Computed values

formula	space group	case	functional	result
Ni2 Ti1	Fd-3m, #227	-	optB86b-vdW	density of states within about 0.2 eV of the Fermi energy 1.417 states/eV per atom
N1 Ti4	Pm-3m, #221	-	PBEsol+DMFT	max. long-lived d moment (PM state) 0.353 μ_B; largest instantaneous d-shell magnetic moment 1.716 μ_B; effective mass enhancement 1.274
Al1 B4 N5	R3m, #160	+1% biaxial strain in (0001), no Poisson relaxation	GFN1-xTB (tight binding)	ΔE vs. the undeformed cell 3.147 meV atom⁻¹; average in-plane stress (tensile positive) 7.093 GPa
C2 Ge3 Pb3	R3m, #160	-	r2SCAN	formation energy from the elements 0.55 eV per atom
Al2 Ni4 Sc1 Ti1	P4/mmm, #123	-	r2SCAN	phonon-limited in-plane resistivity ρ_ab at 300 K 27.59 uOhm cm; c-axis electron-phonon resistivity at 300 K 25.29 uOhm cm; electron-phonon interaction constant lambda 0.446; electron MFP at 300 K 4.494 nm
Mo1 Ru2 Si3 Zr3	Amm2, #38	-	PET-OMat-S (machine-learned potential)	isotropic shear modulus μ (Hill approximation) 91.55 GPa; E_Hill 234.6 GPa; polycrystalline Poisson's ratio ν (Hill average) 0.281; polycrystalline longitudinal sound velocity 6.362 km/s; polycrystalline shear wave velocity 3.509 km/s; Debye temperature from elastic constants 459.4 K
Al1 Ge1 V1	P4/nmm, #129	-	PBEsol	compression modulus 131 GPa
D022 VPd₃	-	biaxially strained by -1% in the (001) plane	optB88-vdW	density of states within about 0.2 eV of the Fermi energy 0.848 states/eV per atom; mean carrier speed at the Fermi energy 2.996 10⁵ m/s; spin polarization near the Fermi level 30.37 %; largest atomic spin magnetic moment 0.574 μ_B